With AM05, we obtain for Al3Rh3NiPd2Zn3 in Imm2 (remark: doubtful: it includes the strain energy of another functional's geometry) an AlRhPdZn–AlRhNiZn mixing energy (F-43m endmembers as reference) of 1.731 meV/atom.
Calculations on La2Ge2Te in R-3m with r2SCAN meta-GGA (remark: without LO-TO splitting) yield a highest-frequency Γ mode without LO–TO splitting of 161 cm⁻¹.
Calculations on cubic TiGe in P2_13, No. 198 with DFT-LDA yield an electronic density of states near the Fermi level (within about 0.2 eV) of 0.945 states/eV per atom.
With SevenNet-0 (machine-learned potential), we obtain for hexagonal La2PdCuGe2 in P-6m2, No. 187 (+0.8% axial strain in the [1-100] direction) an atomic volume of 22.7 Å³ per atom.
With PBEsol+DMFT, we obtain for orthorhombic Co2NiCu3Zn3Al3 in Cmm2, No. 35 a largest lasting magnetic moment of any d shell in the paramagnetic regime of 0.353 μ_B, a largest instantaneous d-shell magnetic moment of 1.332 μ_B and a mass enhancement m*/m of 1.477.
With rev-vdW-DF2, we obtain for tetragonal FePt2Ni in P4/mmm, No. 123 (-1.5% axial strain in the [001] direction) an electronic density of states near the Fermi level (within about 0.2 eV) of 0.948 states/eV per atom, a ⟨vF⟩ of 3.057 10⁵ m/s, a spin polarisation near the Fermi level of -56.76 %, a highest spin magnetic moment among all atomic sites of 3.087 μ_B, a strain energy Es of 1.648 meV/atom and a σ_uniaxial (tensile > 0) of -2.508 GPa.
Calculations on orthorhombic WV3C4 in Amm2, No. 38 with r2SCAN+SOC yield a formation energy from the elements of 0.06 eV atom⁻¹.
With optB88-vdW, we obtain for trigonal Ge3C in P3m1, No. 156 a formation energy from the elements of 0.58 eV atom⁻¹.
With SevenNet-l3i5 (machine-learned potential), we obtain for ZnGdPtGe2 in I-4m2 (on the lattice of MgGdPtGe2) a lowest q = 0 optical phonon frequency ν_opt (minus sign if imaginary) of -42.38 cm⁻¹.
Calculations on tetragonal LaRh2B2O in I4/mmm, No. 139 (applied [110]–[001] shear of +1.5%) with PBEsol+DMFT yield a largest lasting magnetic moment of any d shell in the paramagnetic regime of 0.000 μ_B, a largest instantaneous d-shell magnetic moment of 1.242 μ_B and a mass enhancement m*/m of 1.026.
Calculations on YCu3Al2 in Cmmm with DFT-LDA yield an atomic volume of 14.9 Å³ per atom.
Calculations on monoclinic Sb4SeTe5 in C2/m, No. 12 with rVV10 yield an atomic volume of 33.2 Å³ per atom.